At the HSE06 level, TiPtCu2 in I4/mmm shows a calculated band gap of 0.00 eV.
At the r²SCAN level, GaAl2N3 in P-3m1 (under an applied pressure of 12 GPa) shows a change in volume of -4.051 %.